Relaxed structures from a DFT study of Ta at the Σ9 (114)[1-10] symmetric tilt grain boundary in fcc Cu

They can include metastable forms and reference structures, such as a clean host or a free molecule. Learned potentials proposed many of the starting structures, and made any amorphous part.

A slab (Cu215Ta), relaxed in r2SCAN with the first 32 atoms held:
216
Lattice="10.1135 0 0 5.0567 10.727 0 0 0 35.8" pbc="T T F"
Cu 0.633 1.252 16.306
Cu 3.161 1.252 16.306
Cu 5.69 1.252 16.306
Cu 8.218 1.252 16.306
Cu 4.426 5.955 16.878
Cu 6.954 5.955 16.878
Cu 9.482 5.955 16.878
Cu 12.01 5.955 16.878
Cu 6.954 10.02 17.302
Cu 9.482 10.02 17.302
Cu 12.01 10.02 17.302
Cu 14.539 10.02 17.302
Cu 1.897 2.639 17.849
Cu 4.426 2.639 17.849
Cu 6.954 2.639 17.849
Cu 9.482 2.639 17.849
Cu 5.69 8.003 17.95
Cu 8.218 8.003 17.95
Cu 10.746 8.003 17.95
Cu 13.274 8.003 17.95
Cu 3.161 4.656 18.496
Cu 5.69 4.656 18.496
Cu 8.218 4.656 18.496
Cu 10.746 4.656 18.496
Cu 0.633 0.592 18.92
Cu 3.161 0.592 18.92
Cu 5.69 0.592 18.92
Cu 8.218 0.592 18.92
Cu 4.426 6.616 19.492
Cu 6.954 6.616 19.492
Cu 9.482 6.616 19.492
Cu 12.01 6.616 19.492
Cu 5.681 8.278 6.5
Cu 8.21 8.278 6.501
Cu 10.738 8.278 6.501
Cu 13.267 8.278 6.501
Cu 9.474 6.105 6.95
Cu 4.418 6.105 6.95
Cu 6.946 6.105 6.95
Cu 12.003 6.105 6.95
Cu 6.945 10.294 7.476
Cu 9.474 10.294 7.476
Cu 12.002 10.294 7.476
Cu 14.531 10.294 7.477
Cu 3.153 4.061 7.905
Cu 5.681 4.061 7.905
Cu 8.209 4.061 7.905
Cu 10.738 4.061 7.903
Cu 4.417 8.01 8.541
Cu 6.945 8.01 8.541
Cu 9.474 8.009 8.541
Cu 12.002 8.009 8.541
Cu 3.152 1.515 8.581
Cu 5.681 1.515 8.58
Cu 8.209 1.515 8.58
Cu 10.737 1.515 8.58
Cu 4.416 5.664 9.338
Cu 6.944 5.664 9.338
Cu 9.472 5.664 9.337
Cu 12.001 5.664 9.337
Cu 5.683 9.897 9.591
Cu 8.211 9.897 9.59
Cu 10.739 9.897 9.589
Cu 13.268 9.897 9.59
Cu 1.888 3.264 9.946
Cu 4.417 3.265 9.947
Cu 6.945 3.265 9.947
Cu 9.474 3.264 9.945
Cu 5.682 7.438 10.586
Cu 8.211 7.437 10.585
Cu 10.739 7.437 10.585
Cu 13.267 7.437 10.585
Cu 1.893 0.964 10.776
Cu 4.421 0.964 10.775
Cu 6.949 0.964 10.775
Cu 9.478 0.964 10.775
Cu 3.154 5.005 11.399
Cu 5.683 5.006 11.4
Cu 8.212 5.005 11.398
Cu 10.74 5.005 11.398
Cu 4.422 9.294 11.662
Cu 6.951 9.294 11.662
Cu 9.479 9.294 11.66
Cu 12.007 9.294 11.66
Cu 3.159 2.7 12.143
Cu 5.688 2.7 12.146
Cu 8.217 2.7 12.143
Cu 10.745 2.7 12.144
Cu 4.422 6.78 12.631
Cu 6.952 6.78 12.631
Cu 9.479 6.78 12.632
Cu 12.008 6.78 12.631
Cu 0.633 0.368 12.876
Cu 3.162 0.369 12.876
Cu 5.69 0.368 12.876
Cu 8.218 0.369 12.876
Cu 4.425 4.417 13.567
Cu 6.955 4.417 13.567
Cu 9.482 4.417 13.567
Cu 12.011 4.417 13.567
Cu 5.69 8.622 13.689
Cu 8.219 8.623 13.688
Cu 10.747 8.623 13.688
Cu 13.274 8.623 13.689
Cu 1.899 2.12 14.315
Cu 4.427 2.12 14.314
Cu 6.956 2.12 14.314
Cu 9.484 2.12 14.315
Cu 3.162 6.211 14.732
Cu 5.69 6.211 14.73
Cu 8.219 6.211 14.732
Cu 10.747 6.211 14.731
Cu 6.956 10.402 14.882
Cu 9.485 10.402 14.883
Cu 12.012 10.402 14.882
Cu 14.541 10.402 14.882
Cu 4.425 8.118 15.766
Cu 6.955 8.118 15.766
Cu 9.483 8.119 15.766
Cu 12.01 8.119 15.766
Cu 3.16 3.863 15.871
Cu 5.688 3.864 15.869
Cu 8.217 3.863 15.872
Cu 10.745 3.864 15.871
Cu 4.425 9.228 19.926
Cu 6.954 9.227 19.927
Cu 9.481 9.227 19.927
Cu 12.009 9.228 19.927
Cu 3.162 2.756 20.032
Cu 5.69 2.756 20.037
Cu 8.217 2.756 20.032
Cu 10.746 2.756 20.033
Cu 3.159 5.039 20.916
Cu 5.692 5.039 20.915
Cu 8.224 5.038 20.916
Cu 10.748 5.038 20.919
Cu 4.429 0.846 21.062
Cu 6.949 0.845 21.062
Cu 1.899 0.851 21.07
Cu 9.481 0.851 21.069
Cu 5.69 7.484 21.484
Cu 8.22 7.482 21.483
Cu 10.747 7.483 21.483
Cu 13.273 7.483 21.484
Cu 1.895 3.259 22.116
Cu 4.423 3.263 22.113
Cu 6.956 3.263 22.113
Cu 9.484 3.259 22.115
Cu 5.688 9.786 22.226
Cu 8.219 9.778 22.229
Cu 10.745 9.778 22.233
Cu 13.272 9.779 22.229
Cu 4.422 5.73 22.919
Cu 6.957 5.729 22.92
Cu 9.485 5.73 22.929
Cu 12.006 5.729 22.928
Cu 3.167 1.413 23.16
Cu 5.687 1.416 23.166
Cu 8.208 1.413 23.159
Cu 10.744 1.415 23.175
Cu 4.425 8.066 23.645
Cu 6.95 8.066 23.646
Cu 9.481 8.066 23.656
Cu 12.007 8.066 23.655
Cu 3.157 3.931 24.145
Cu 5.687 3.926 24.137
Cu 8.215 3.929 24.145
Cu 10.743 3.926 24.158
Cu 6.951 10.361 24.395
Cu 9.477 10.374 24.405
Cu 12.003 10.374 24.406
Cu 14.527 10.361 24.396
Cu 3.162 6.338 25.015
Cu 5.686 6.316 25.005
Cu 8.209 6.337 25.016
Cu 10.742 6.338 25.032
Cu 1.903 2.06 25.218
Cu 4.424 2.077 25.216
Cu 6.944 2.076 25.217
Cu 9.464 2.058 25.22
Cu 5.682 8.59 25.835
Cu 8.213 8.635 25.852
Cu 10.738 8.64 25.855
Cu 13.264 8.634 25.852
Cu 4.427 4.555 26.211
Cu 6.942 4.554 26.211
Cu 9.473 4.554 26.227
Cu 12.008 4.556 26.227
Cu 0.624 0.225 26.472
Cu 3.147 0.31 26.473
Cu 5.681 0.309 26.47
Cu 8.214 0.308 26.474
Cu 4.416 6.877 27.227
Cu 6.949 6.876 27.227
Cu 9.473 6.899 27.222
Cu 12.005 6.9 27.221
Cu 3.198 2.686 27.281
Cu 5.683 2.653 27.259
Cu 8.17 2.682 27.285
Ta 10.742 2.576 27.451
Cu 6.953 9.389 27.897
Cu 9.473 9.436 27.905
Cu 12 9.435 27.905
Cu 14.521 9.387 27.898
Cu 3.149 4.938 28.348
Cu 5.683 4.936 28.332
Cu 8.216 4.936 28.348
Cu 10.739 4.982 28.413
Cu 3.113 0.778 28.842
Cu 8.244 0.773 28.845
Cu 5.678 0.743 28.852
Cu 0.622 0.61 29.032
Cu 4.447 2.92 29.322
Cu 6.917 2.919 29.323
Cu 9.441 2.946 29.523
Cu 1.923 2.952 29.524

A slab (Cu215Ta), relaxed in r2SCAN with the first 32 atoms held:
216
Lattice="10.1135 0 0 5.0567 10.727 0 0 0 35.8" pbc="T T F"
Cu 0.633 1.252 16.306
Cu 3.161 1.252 16.306
Cu 5.69 1.252 16.306
Cu 8.218 1.252 16.306
Cu 4.426 5.955 16.878
Cu 6.954 5.955 16.878
Cu 9.482 5.955 16.878
Cu 12.01 5.955 16.878
Cu 6.954 10.02 17.302
Cu 9.482 10.02 17.302
Cu 12.01 10.02 17.302
Cu 14.539 10.02 17.302
Cu 1.897 2.639 17.849
Cu 4.426 2.639 17.849
Cu 6.954 2.639 17.849
Cu 9.482 2.639 17.849
Cu 5.69 8.003 17.95
Cu 8.218 8.003 17.95
Cu 10.746 8.003 17.95
Cu 13.274 8.003 17.95
Cu 3.161 4.656 18.496
Cu 5.69 4.656 18.496
Cu 8.218 4.656 18.496
Cu 10.746 4.656 18.496
Cu 0.633 0.592 18.92
Cu 3.161 0.592 18.92
Cu 5.69 0.592 18.92
Cu 8.218 0.592 18.92
Cu 4.426 6.616 19.492
Cu 6.954 6.616 19.492
Cu 9.482 6.616 19.492
Cu 12.01 6.616 19.492
Cu 5.681 8.277 6.5
Cu 8.21 8.277 6.5
Cu 10.738 8.277 6.5
Cu 13.266 8.278 6.5
Cu 4.418 6.105 6.949
Cu 6.946 6.104 6.949
Cu 9.473 6.104 6.949
Cu 12.002 6.105 6.95
Cu 6.945 10.294 7.476
Cu 9.474 10.294 7.476
Cu 12.002 10.294 7.475
Cu 14.53 10.294 7.475
Cu 3.152 4.06 7.904
Cu 5.681 4.06 7.904
Cu 8.209 4.06 7.903
Cu 10.737 4.06 7.903
Cu 4.417 8.009 8.54
Cu 6.945 8.009 8.54
Cu 9.474 8.009 8.54
Cu 12.002 8.009 8.541
Cu 3.152 1.515 8.58
Cu 5.68 1.515 8.58
Cu 8.209 1.515 8.58
Cu 10.737 1.515 8.58
Cu 4.415 5.664 9.336
Cu 6.944 5.663 9.337
Cu 9.472 5.664 9.336
Cu 12 5.663 9.338
Cu 5.683 9.897 9.589
Cu 8.211 9.896 9.589
Cu 10.739 9.897 9.589
Cu 13.267 9.897 9.589
Cu 1.888 3.264 9.946
Cu 4.417 3.264 9.945
Cu 6.945 3.264 9.946
Cu 9.473 3.264 9.945
Cu 5.682 7.437 10.585
Cu 8.21 7.437 10.585
Cu 10.738 7.437 10.585
Cu 13.267 7.437 10.585
Cu 1.893 0.964 10.774
Cu 4.421 0.964 10.775
Cu 6.95 0.964 10.774
Cu 9.478 0.964 10.775
Cu 3.154 5.005 11.399
Cu 5.683 5.005 11.398
Cu 8.211 5.005 11.398
Cu 10.739 5.005 11.399
Cu 4.422 9.294 11.661
Cu 6.95 9.293 11.661
Cu 9.479 9.293 11.661
Cu 12.007 9.293 11.661
Cu 3.16 2.7 12.143
Cu 5.688 2.7 12.143
Cu 8.217 2.7 12.144
Cu 10.745 2.7 12.143
Cu 4.423 6.779 12.631
Cu 6.951 6.78 12.631
Cu 9.479 6.779 12.632
Cu 12.008 6.779 12.63
Cu 0.633 0.368 12.876
Cu 3.161 0.368 12.876
Cu 5.69 0.368 12.875
Cu 8.218 0.368 12.875
Cu 4.426 4.417 13.567
Cu 6.954 4.416 13.566
Cu 9.482 4.416 13.568
Cu 12.01 4.416 13.567
Cu 5.689 8.623 13.688
Cu 8.219 8.623 13.689
Cu 10.747 8.622 13.688
Cu 13.275 8.622 13.688
Cu 1.899 2.119 14.314
Cu 4.427 2.12 14.314
Cu 6.956 2.119 14.313
Cu 9.484 2.12 14.314
Cu 3.162 6.211 14.73
Cu 5.69 6.211 14.732
Cu 8.218 6.211 14.732
Cu 10.747 6.211 14.73
Cu 6.956 10.402 14.883
Cu 9.485 10.403 14.882
Cu 12.013 10.402 14.882
Cu 14.541 10.402 14.882
Cu 4.425 8.118 15.767
Cu 6.954 8.118 15.765
Cu 9.482 8.118 15.767
Cu 12.011 8.119 15.766
Cu 3.16 3.864 15.87
Cu 5.688 3.863 15.87
Cu 8.216 3.863 15.871
Cu 10.744 3.864 15.871
Cu 4.424 9.228 19.927
Cu 6.954 9.229 19.928
Cu 9.484 9.228 19.928
Cu 12.01 9.228 19.929
Cu 3.16 2.755 20.031
Cu 5.689 2.755 20.032
Cu 8.219 2.755 20.032
Cu 10.746 2.755 20.032
Cu 3.165 5.04 20.916
Cu 5.696 5.038 20.913
Cu 8.216 5.037 20.912
Cu 10.747 5.04 20.915
Cu 4.426 0.85 21.071
Cu 6.954 0.848 21.07
Cu 9.481 0.849 21.07
Cu 1.897 0.85 21.071
Cu 5.69 7.484 21.482
Cu 8.219 7.483 21.481
Cu 10.748 7.482 21.486
Cu 13.275 7.483 21.486
Cu 1.897 3.267 22.105
Cu 4.427 3.258 22.11
Cu 6.953 3.258 22.11
Cu 9.479 3.26 22.11
Cu 5.689 9.781 22.228
Cu 8.215 9.78 22.228
Cu 10.746 9.78 22.235
Cu 13.273 9.781 22.236
Cu 4.426 5.727 22.919
Cu 6.953 5.726 22.922
Cu 9.48 5.728 22.919
Cu 12.01 5.731 22.925
Cu 3.153 1.425 23.169
Cu 5.688 1.419 23.177
Cu 8.214 1.42 23.177
Cu 10.748 1.426 23.169
Cu 4.428 8.059 23.649
Cu 6.951 8.057 23.647
Cu 9.475 8.059 23.649
Cu 12.008 8.064 23.654
Cu 3.157 3.926 24.134
Cu 5.685 3.929 24.143
Cu 8.214 3.929 24.143
Cu 10.743 3.926 24.135
Cu 6.948 10.361 24.4
Cu 9.461 10.377 24.387
Cu 12.004 10.377 24.404
Cu 14.548 10.377 24.387
Cu 3.155 6.324 25.047
Cu 5.689 6.316 25.023
Cu 8.209 6.315 25.023
Cu 10.741 6.324 25.048
Cu 1.891 2.061 25.226
Cu 4.411 2.077 25.224
Cu 6.946 2.087 25.229
Cu 9.482 2.078 25.224
Cu 10.713 8.656 25.823
Cu 13.294 8.656 25.823
Cu 5.694 8.615 25.851
Cu 8.2 8.614 25.851
Cu 4.416 4.512 26.222
Cu 6.947 4.529 26.228
Cu 9.479 4.512 26.222
Cu 12.004 4.504 26.219
Cu 0.623 0.276 26.473
Cu 3.155 0.275 26.472
Cu 5.669 0.315 26.456
Cu 8.223 0.315 26.456
Cu 4.47 6.847 27.245
Cu 9.423 6.847 27.244
Cu 6.946 6.865 27.241
Cu 3.154 2.618 27.282
Cu 5.679 2.636 27.282
Cu 8.213 2.636 27.282
Cu 10.739 2.619 27.282
Ta 12.003 6.945 27.341
Cu 6.946 9.4 27.905
Cu 9.506 9.373 27.916
Cu 14.501 9.375 27.916
Cu 12.002 9.507 27.916
Cu 3.168 4.897 28.386
Cu 5.682 4.91 28.355
Cu 8.208 4.909 28.353
Cu 10.722 4.896 28.386
Cu 0.626 0.706 28.856
Cu 3.156 0.705 28.856
Cu 5.675 0.735 28.868
Cu 8.217 0.734 28.867
Cu 1.889 2.881 29.325
Cu 4.418 2.876 29.338
Cu 6.946 2.898 29.319
Cu 9.474 2.875 29.338
